Computed values

[r²SCAN+U] double perovskite La2NiTiO6, (010)-oriented surface: surface energy γ = 1.3 J m-2
[DFT (r2SCAN)] Li2SnTeO6 (space group Pnn2), (101) surface: surface energy γ = 1.0 J m-2
[DFT (r2SCAN)] cubic SrRu4Sb12 (space group Im-3, no. 204), (301)-oriented surface: surface energy γ = 1.0 J m-2
[r²SCAN+rVV10] tetragonal La5As4Br (space group I4/m, no. 87), (310)-oriented surface: surface energy γ = 0.8 J m-2
[DFT (r2SCAN)] β-LaS2, (101)-oriented surface: surface energy γ = 0.6 J m-2
[DFT (r2SCAN)] monoclinic Ho2MgGeO6 (space group P21/c, no. 14), (111)-oriented surface: surface energy γ = 1.5 J m-2
[DFT (r2SCAN)] orthorhombic Y2SbSe (space group Pmmn, no. 59), (102)-oriented surface: surface energy γ = 0.5 J m-2
[r²SCAN+rVV10] hexagonal Rh2In5 (space group P63/mmc, no. 194), (0001)-oriented surface: surface energy γ = 0.9 J m-2
[DFT (r2SCAN)] tetragonal Ca2HoZn3 (space group P4/mmm, no. 123), (001)-oriented surface: surface energy γ = 1.0 J m-2
[r²SCAN+rVV10] orthorhombic CuMg2AlSe4 (space group Pmn21, no. 31), (120)-oriented surface: surface energy γ = 0.6 J m-2
[r²SCAN+rVV10] CuAlTeS (space group Cc), (110) surface: surface energy γ = 0.6 J m-2
[DFT (r2SCAN)] monoclinic YSc3O6 (space group P21/m, no. 11), (30-1)-oriented surface: surface energy γ = 1.2 J m-2
[DFT (r2SCAN)] orthorhombic PtSiSb (space group Pbca, no. 61), (010)-oriented surface: surface energy γ = 1.3 J m-2
[DFT (r2SCAN)] monoclinic LaTaO4 (space group P21/c, no. 14), (10-2)-oriented surface: surface energy γ = 1.0 J m-2
[r²SCAN+rVV10] tetragonal Zn2SiTe4 (space group I-4, no. 82), (001)-oriented surface: surface energy γ = 0.5 J m-2
[DFT (r2SCAN)] tetragonal TiVFe6 (space group P4/mmm, no. 123), (113)-oriented surface: surface energy γ = 2.5 J m-2
[DFT (r2SCAN)] η-Ti3Cu3O, (110)-oriented surface: surface energy γ = 2.0 J m-2
[r²SCAN+rVV10] Rb3Se2S (space group P-62m), (11-22) surface (remark: may be polar): surface energy γ = 0.4 J m-2
[r²SCAN+rVV10] PbSe (space group Pm-3m), (100) surface (remark: perhaps lowered by a distortion): surface energy γ = 0.2 J m-2
[DFT (r2SCAN)] Sr3Sc(BO3)3 (space group R-3), (10-11) surface: surface energy γ = 1.2 J m-2
[DFT (r2SCAN)] MgTeO4 (space group P21/c), (010) surface: surface energy γ = 1.2 J m-2
[DFT (r2SCAN)] tetragonal Zr3Ru (space group I-42m, no. 121), (411)-oriented surface: surface energy γ = 1.8 J m-2
[DFT (r2SCAN)] hexagonal Hf4GaC2 (space group P63/mmc, no. 194), (0001)-oriented surface: surface energy γ = 1.9 J m-2
[DFT (r2SCAN)] TiW7 (space group P4/mmm), (001) surface: surface energy γ = 4.0 J m-2